Nb on Hf's site next to Sc on Hf's site in monoclinic HfO2 in P21/c (charge -1, spin 1/2, about C1 symmetry, nucleus: O with 1 Nb at 1.96 Å, 1 Hf at 2.10 Å and 1 Sc at 2.10 Å, 1.96 Å from the atom with the most spin) was studied in HSE06, where its ¹⁷O A-tensor eigenvalue of smallest magnitude equals -5.30 MHz, its intermediate-magnitude principal value of the ¹⁷O hyperfine tensor equals 6.48 MHz, its ¹⁷O principal hyperfine coupling constant (largest in magnitude) equals 11.0 MHz and its core contribution to the ¹⁷O Fermi contact term equals 0.46 MHz.

As on Si's site next to Zr on Si's site in α-quartz SiO2 in P3221 (charge 0, spin 1/2, about C1 symmetry, nucleus: O with 1 Si at 1.63 Å, 1 As at 1.86 Å and 1 Zr at 2.84 Å, 1.86 Å from the atom with the most spin) was studied in DD-PBE0 on HSE06 geometries (remark: this charge is never the stable one), where its isotropic ¹⁷O hyperfine constant A_iso equals -137 MHz, its A_dip(¹⁷O) (A∥ = A_iso + 2A_dip) equals -39.3 MHz, its ¹⁷O quadrupolar coupling constant CQ equals -5.95 MHz and its net unpaired spin inside the atomic Voronoi polyhedron equals 0.227 electrons.